Q: What does HSE06 give for tetragonal Ca₂HfTiO₆ (I4/m) (+2.4% axial strain along [100] at fixed cross-section)?
A: The calculated band gap is 4.45 eV.

Task: estimate the HSE06 result for tetragonal CoAl₅ (P4/mmm).
Answer: density of states within about 0.2 eV of the Fermi level 0.274 states/eV per atom

Task: estimate the LDA result for tetragonal AuCu₂Ag (I4̄m2) (remark: doubtful: it includes the strain energy of another functional's geometry).
Answer: formation energy 0.03 eV per atom

Q: What does PET-OMat-S (machine-learned potential) give for hexagonal Mo₃GaC₂ (P6₃/mmc)?
A: The bulk modulus is 200 GPa.

Q: What does r²SCAN give for monoclinic In₄GaSb₂As₃ (Cm)?
A: The volume is 29.8 Å³ per atom.

Task: estimate the PBEsol result for orthorhombic Zr₄Si₄Te₂SeS (Imm2).
Answer: volume 19.5 Å³ per atom

Task: estimate the PBEsol result for NiFe2Se4 (C2/m) (-1.5% biaxial strain in the (001) plane).
Answer: volume 15.2 Å³ per atom

Q: What does r2SCAN+D3(BJ) give for orthorhombic Zr₅Bi (Cmmm)?
A: The density of states within about 0.2 eV of the Fermi level is 1.042 states/eV per atom.